Computed values

(11-20) Sn2Zr4CN surface (space group P-3m1, trigonal), 5.0 Å film
functional: DFT-HSE06
remark: doubtful: it includes the strain energy of another functional's geometry
specific surface energy: 1.8 J/m^2

(110) HgPb2O2Cl2 surface (space group C2/m, monoclinic), 7.3 Å film
functional: DFT-r2SCAN
specific surface energy: 0.3 J/m^2

(100) PdRh2La2 surface (space group Immm, orthorhombic), 9.1 Å film
functional: r2SCAN+SOC
remark: doubtful: it includes the strain energy of another functional's geometry
specific surface energy: 1.2 J/m^2

NbNi3 (space group R-3m), (0001) surface, 19.2 Å film
functional: r2SCAN+rVV10
specific surface energy: 2.6 J/m^2

(100) AgAu2 surface (space group Cmcm, orthorhombic), 10.2 Å film
functional: r2SCAN+D3(BJ)
specific surface energy: 1.4 J/m^2

Y6CSe5 (space group C2/m), (010) surface, 5.9 Å film
functional: DFT-PBEsol
specific surface energy: 0.9 J/m^2

Fe6Ge2P (space group P-62m), (10-10) surface, 16.4 Å film
functional: DFT-HSE06
remark: doubtful: it includes the strain energy of another functional's geometry
specific surface energy: 1.2 J/m^2

(001) Ta4SiSe8 surface (space group F-43m, cubic), 15.5 Å film
functional: r2SCAN+SOC
specific surface energy: 0.3 J/m^2

Na2CdGeO4 (space group I-4), (100) surface, 10.3 Å film
functional: DFT-HSE06
remark: doubtful: it includes the strain energy of another functional's geometry
specific surface energy: 0.9 J/m^2

(110) RuHfSb surface (space group F-43m, cubic), 8.8 Å film
functional: DFT-r2SCAN
specific surface energy: 1.6 J/m^2

(10-10) AlAu2Hf surface (space group P6_3/mmc, hexagonal), 11.4 Å film
functional: r2SCAN+SOC
remark: doubtful: it includes the strain energy of another functional's geometry
specific surface energy: 1.9 J/m^2

PdNiZnIn (space group F-43m), (110) surface, 10.9 Å film
functional: MACE-MPA-0 (machine-learned potential)
specific surface energy: 0.9 J/m^2